an adlayer of OH on Al-terminated Al3Ta(110) (1.4 nm² cell) was studied in rev-vdW-DF2 (remark: not checked against measurements; the surface itself rearranges; may be far too high, as forms that rebuild the surface were set aside), where its average formation energy per adsorbed species at 12.9 per square nanometre, relative to H2O and H2 in the gas phase equals -1.46 eV. Within DFT (PBEsol), the band of the twist of NH2 bonded to N and Ru (mixed with the rock of NH2 bonded to N and Ru; one mode per cell) at the reacting site after the step N2H4 → NHNH2* + H* (N2H4 dissociates at a bond to H) on bare Ru(0001) (1.0 nm² cell) (remark: such values missed their lab check in r2SCAN+rVV10; the product may have lower forms) is found to have a harmonic frequency of 1179 cm^-1. Within HSE06 (relaxed in HSE06), an interstitial O2 molecule in 1:2:1 amorphous In-Ga-Zn oxide (ratio In:Ga:Zn) (void-edge site that at charge 0 holds triplet O2 bound end-on to Zn, O–Zn = 2.37 Å, distal O not bonded to a metal) (remark: a learned potential made the glass; not checked against measurements, and a related check on crystals missed; one site in one model; includes a lasting rearrangement of the glass) is found to have an effective correlation energy U_eff of 0.14 eV. the sulfur–yttrium neutral-atom pair in isolation (lowest potential curve found, separated-atom asymptote set to zero) was studied in scalar-relativistic PBE0 (remark: not checked against measurements), where its interaction energy at a separation of 0.5 Å equals 1201.9 eV, its interaction energy at a separation of 0.6 Å equals 683.1 eV, its interaction energy at a separation of 0.7 Å equals 424.8 eV, its interaction energy at a separation of 0.8 Å equals 277.7 eV, its interaction energy at a separation of 0.9 Å equals 183.3 eV and its interaction energy at a separation of 1 Å equals 119.6 eV. Within optB88-vdW//r2SCAN+rVV10, the reaction MoF6 → MoF5* + F* at a full inhibitor layer of aniline (bound by aniline → C6H6N* + ½ H2; 4.5 per nm²) on bare TiN(100) (1.78 nm² cell) (remark: not checked against measurements) is found to have a ΔE, separated reactants → adsorbed products of -1.80 eV. Within r2SCAN+rVV10, one Cl2 molecule in a-Si4O5N2 (lowest-energy interstitial site of one cell, centre 2.72 Å from the nearest pristine host atom, shortest contact with the host Cl···O 2.82 Å) (remark: not checked against measurements; a learned potential made the glass; for the intact gas, which may also react with the glass) is found to have an E_sol (vs. free gas, < 0 if bound) of 0.04 eV and a ZPE correction to the solution energy of 0.04 eV. Within DD-r2SCAN, a tungsten dopant on a gallium site (W_{Ga}) in β-Ga2O3 (ground-state configuration in each charge state) (remark: the supercell may bias an open shell's anisotropy; not checked against measurements) is found to have a lowest eigenvalue of the elastic dipole tensor in charge state +2, with the Fermi level at the VBM (positive for lattice expansion) of 3.3 eV, an elastic dipole P_mid (intermediate eigenvalue, positive for outward expansion of the crystal), charge +2, E_F = VBM of 8.4 eV and an elastic dipole tensor, max. principal value (q = +2, E_F at VBM, > 0 for expansion) of 8.5 eV. Within transition-state theory on ωB97M-V//r2SCAN+rVV10, the reaction H* + H* → H2(g) (recombinative desorption; both atoms leave one Si atom) with both atoms from the first of two neighbouring top atoms that aren't dimerised (SiH-H and SiH-H) on Si(001)-2x1:H (2.36 nm² simulation cell) (remark: r2SCAN+rVV10 missed its lab check on barriers) is found to have a log10(k/s⁻¹) at 400 °C of -1.2, a log10(k/s⁻¹) at 600 °C of 2.2, a log10(k/s⁻¹) at 800 °C of 4.3 and a log10(k/s⁻¹) at 1000 °C of 5.8. Within PBEsol + Landauer transport, Al-doped Σ5 (210)[001] symmetric tilt grain boundary in fcc Rh (replacing Rh, 3.1 solute atoms per nm²) (remark: the same calculation in r2SCAN missed its lab check on pure metals' clean boundaries; may not be converged) is found to have an additional specific resistance due to the solute of 0.217 fΩ m², an area-specific resistance of 0.534 fΩ m², an average reflection probability R of 55.6 % and a Landauer G/A of 1.040 ×10¹⁵ S/m². Within HSE06 on r2SCAN geometries, a Zn atom (neighbours O at 1.96, 2.03, 2.05 and 2.07 Å; H at 1.74 Å; nearest metal Zn at 2.74 Å; 1.74 Å from the defect) at interstitial H (charge 0; as H on metal; nearest metals Zn at 1.7 Å, In at 2.1 Å, Ga at 2.7 Å, Zn at 2.8 Å and Ga at 3.0 Å) in non-crystalline InGaZnO4 formed by cooling at 270 kelvin per picosecond (remark: a learned potential made the glass; the structure isn't a minimum in HSE06; the isotropic part lacks core polarization; this form is never the stable one in HSE06) is found to have a zinc-67 isotropic hyperfine constant of -26.3 MHz, a ⁶⁷Zn HFC tensor principal value of least magnitude of -10.2 MHz, an intermediate-magnitude ⁶⁷Zn A-tensor principal component of -31.6 MHz and a largest-magnitude ⁶⁷Zn A-tensor principal component of -37.2 MHz. A carbon dopant on a gallium site (C_{Ga}) in zinc-blende GaP (F-43m) (1×10²⁰ cm⁻³ defects in the -1 charge state, C displaced from the lattice site on relaxation, without phonon–carrier scattering) was studied in PBEsol (partly with r2SCAN force constants) + T-matrix and Boltzmann transport (remark: the same calculation in r2SCAN missed its lab check on dopants that give free carriers; the defect's scattering is probably a little low; from a small supercell, whose images affect the defect strongly), where its lattice thermal conductivity at room temperature with a boundary scattering length of 20 nm equals 5.74 W/(m·K), its lattice thermal conductivity at room temperature with a boundary scattering length of 100 nm equals 11.2 W/(m·K) and its lattice thermal conductivity at room temperature with a boundary scattering length of 1000 nm equals 20.8 W/(m·K). Within HSE06 hybrid DFT, H interstitial near the interface of SiO2 and Si0.5Ge0.5(001) strained to Si (site in a-SiO2 at 0.4 Å from interface no. 1, coordinated by 1 Si in the +1 state and by 1 Si in the -1 state) (remark: one site in one model) is found to have a net spin magnetic moment in charge state -1 of 0.00 μ_B, a shortest bond length of the H atom, to Si, charge state -1 of 1.483 Å and a q_IAO(H), charge state -1 of -0.16 e.